HISS predicts that aluminum at the silicon position paired with a vacancy on the silicon sublattice (Al_Si–V_Si) in 4H-carborundum (on the hexagonal site of Si and the quasi-cubic site of Si, net spin 2 μB at charge -1 and 3 μB at charge -2) (remark: the same atoms are lower as another defect; the spin is unsure; may be a broken-symmetry spin state; the pair isn't bound at some charges) has a mass-weighted displacement ΔQ between the charge states (-1/-2) of 0.68 amu^½ Å and a largest displacement of an atom between the charge states (-1/-2) of 0.07 Å.